Computed values

r²SCAN+rVV10 gives BaCaMnS<sub>3</sub> (Cmcm, orthorhombic) a gap slope with pressure of -35.3 meV/GPa, a calculated gap slope with log volume of 1.51 eV, a calculated least direct gap slope with log volume of 1.51 eV, a log moment slope with log volume of 0.08 and a hydrostatic bulk modulus of 42.8 GPa. r²SCAN+rVV10 predicts that ordered SrSe<sub>0.5</sub>S<sub>0.5</sub> (P4/mmm, tetragonal) has a gap slope with pressure of -41.9 meV/GPa, a calculated gap slope with log volume of 2.10 eV, a calculated least direct gap slope with log volume of 2.10 eV and a hydrostatic bulk modulus of 50.2 GPa. DFT (r2SCAN) predicts that SrHfO<sub>3</sub> (Imma, orthorhombic) has a gap slope with pressure of 16.2 meV/GPa, a calculated gap slope with log volume of -2.70 eV, a calculated least direct gap slope with log volume of -1.04 eV and a hydrostatic bulk modulus of 167 GPa. r²SCAN+rVV10 predicts that Y2CI2 (P-3m1) has a gap slope with pressure of -56.1 meV/GPa, a calculated gap slope with log volume of 1.86 eV, a calculated least direct gap slope with log volume of 0.84 eV and a hydrostatic bulk modulus of 33.2 GPa. r²SCAN+rVV10 predicts that C<sub>10</sub>H<sub>16</sub>Cl<sub>4</sub>N<sub>6</sub>Pd (P-1, triclinic) has a gap slope with pressure of -157 meV/GPa, a calculated gap slope with log volume of 2.29 eV, a calculated least direct gap slope with log volume of 1.64 eV and a hydrostatic bulk modulus of 14.6 GPa. DFT (r2SCAN) gives LiDyS2 (R-3m) (remark: 4f levels left out) a gap slope with pressure of -81.0 meV/GPa, a calculated gap slope with log volume of 4.10 eV, a calculated least direct gap slope with log volume of 2.51 eV and a hydrostatic bulk modulus of 50.6 GPa. r²SCAN+rVV10 gives K<sub>2</sub>NdP<sub>2</sub>S<sub>7</sub> (P2<sub>1</sub>/c, monoclinic) (remark: 4f levels left out) a gap slope with pressure of -43.2 meV/GPa, a calculated gap slope with log volume of 1.03 eV, a calculated least direct gap slope with log volume of 1.00 eV and a hydrostatic bulk modulus of 23.8 GPa. DFT (r2SCAN) gives PtCrSnO<sub>6</sub> (P4<sub>2</sub>nm, tetragonal) a gap slope with pressure of 8.5 meV/GPa, a calculated gap slope with log volume of -1.98 eV, a calculated least direct gap slope with log volume of -1.75 eV, a log moment slope with log volume of 1.15 and a hydrostatic bulk modulus of 234 GPa. r²SCAN+rVV10 gives layered double perovskite Cs<sub>4</sub>CdSb<sub>2</sub>Cl<sub>12</sub> a gap slope with pressure of -115 meV/GPa, a calculated gap slope with log volume of 2.13 eV and a hydrostatic bulk modulus of 18.5 GPa. r²SCAN+U predicts that Bi2FeCrO6 (R3) has a gap slope with pressure of -13.3 meV/GPa, a calculated gap slope with log volume of 1.60 eV, a calculated least direct gap slope with log volume of 2.48 eV, a log moment slope with log volume of 0.16 and a hydrostatic bulk modulus of 120 GPa. DFT (r2SCAN) predicts that triclinic F6RuSr (P-1, #2) has a gap slope with pressure of -8.2 meV/GPa, a calculated gap slope with log volume of 0.42 eV, a calculated least direct gap slope with log volume of 0.13 eV, a log moment slope with log volume of 0.01 and a hydrostatic bulk modulus of 51.0 GPa. r²SCAN+rVV10 gives TaI2Cl2 (Immm) a gap slope with pressure of -50.6 meV/GPa, a calculated gap slope with log volume of 0.84 eV, a calculated least direct gap slope with log volume of 0.80 eV and a hydrostatic bulk modulus of 16.5 GPa. DFT (r2SCAN) predicts that Na3TaF8 (C2/c) has a gap slope with pressure of 26.2 meV/GPa, a calculated gap slope with log volume of -1.27 eV, a calculated least direct gap slope with log volume of -1.10 eV and a hydrostatic bulk modulus of 48.6 GPa. DFT (r2SCAN) predicts that Na<sub>3</sub>BeAlSi<sub>2</sub>O<sub>8</sub> (P2<sub>1</sub>2<sub>1</sub>2, orthorhombic) has a gap slope with pressure of 72.3 meV/GPa, a calculated gap slope with log volume of -5.79 eV, a calculated least direct gap slope with log volume of -5.79 eV and a hydrostatic bulk modulus of 80.1 GPa. DFT (r2SCAN) predicts that BaCuScS<sub>3</sub> (Cmcm, orthorhombic) has a gap slope with pressure of -12.5 meV/GPa, a calculated gap slope with log volume of 0.81 eV, a calculated least direct gap slope with log volume of 0.08 eV and a hydrostatic bulk modulus of 64.7 GPa. r²SCAN+U predicts that AgCoF<sub>3</sub> (P-1, triclinic) has a gap slope with pressure of 6.7 meV/GPa, a calculated gap slope with log volume of -0.52 eV, a calculated least direct gap slope with log volume of 0.92 eV, a log moment slope with log volume of 0.00 and a hydrostatic bulk modulus of 77.7 GPa. DFT (r2SCAN) predicts that Gd3NbO7 (C2221) has a gap slope with pressure of -3.1 meV/GPa, a calculated gap slope with log volume of 0.42 eV, a log moment slope with log volume of 0.03 and a hydrostatic bulk modulus of 136 GPa. r²SCAN+rVV10 predicts that CsTmS<sub>2</sub> (R-3m, rhombohedral) (remark: 4f levels left out) has a gap slope with pressure of -43.0 meV/GPa, a calculated gap slope with log volume of 2.15 eV, a calculated least direct gap slope with log volume of 1.51 eV and a hydrostatic bulk modulus of 50.0 GPa. DFT (r2SCAN) gives GeO (P212121) a gap slope with pressure of -164 meV/GPa, a calculated gap slope with log volume of 4.53 eV, a calculated least direct gap slope with log volume of 3.93 eV and a hydrostatic bulk modulus of 27.6 GPa. r²SCAN+U predicts that K<sub>6</sub>Na<sub>2</sub>MnW<sub>6</sub>O<sub>24</sub>·12H<sub>2</sub>O (R-3m, rhombohedral) has a gap slope with pressure of 46.7 meV/GPa, a calculated gap slope with log volume of -1.69 eV, a calculated least direct gap slope with log volume of -1.75 eV and a hydrostatic bulk modulus of 36.3 GPa. r²SCAN+rVV10 predicts that CsRbSnTeS2 (C2/m) has a gap slope with pressure of 27.9 meV/GPa, a calculated gap slope with log volume of -0.42 eV, a calculated least direct gap slope with log volume of 0.52 eV and a hydrostatic bulk modulus of 15.1 GPa. DFT (r2SCAN) gives Na2AgInF6 (R3) a gap slope with pressure of -17.6 meV/GPa, a calculated gap slope with log volume of 0.81 eV, a calculated least direct gap slope with log volume of 0.71 eV and a hydrostatic bulk modulus of 46.0 GPa. DFT (r2SCAN) predicts that Cd<sub>2</sub>BeO<sub>3</sub> (Cmc2<sub>1</sub>, orthorhombic) has a gap slope with pressure of 9.1 meV/GPa, a calculated gap slope with log volume of -1.25 eV, a calculated least direct gap slope with log volume of -1.90 eV and a hydrostatic bulk modulus of 138 GPa. r²SCAN+U gives NaZr<sub>2</sub>TiF<sub>11</sub> (C2/m, monoclinic) a gap slope with pressure of -59.1 meV/GPa, a calculated gap slope with log volume of 4.01 eV, a calculated least direct gap slope with log volume of 3.96 eV, a log moment slope with log volume of -0.02 and a hydrostatic bulk modulus of 67.9 GPa.